* SnO (F-43m): vdW-DF total-energy difference E − E_Cmc21 287.3 meV atom⁻¹
* corundum (Al2O3): PBEsol total-energy difference E − E_Cmc21 -135.5 meV atom⁻¹
* vanadium tantalum oxide VTaO4 (Cmmm): PET-OMat-S (machine-learned potential) total-energy difference E − E_Cmc21 -121.1 meV atom⁻¹